First-principles data

r2SCAN+rVV10 predicts that Y4NiMn3O12 in P-1 has a density of 5.87 g cm⁻³, an energy above the lowest-energy combination of other phases of 4 meV per atom, an energy of cohesion of 6.35 eV per atom and a N(E<sub>F</sub>) of 0.03 per eV per atom.

r2SCAN+rVV10 gives Co<sub>2</sub>OF<sub>3</sub> in P-3m1 a density of 4.67 g cm⁻³, an energy above the lowest-energy combination of other phases of 77 meV per atom and an energy of cohesion of 4.50 eV per atom.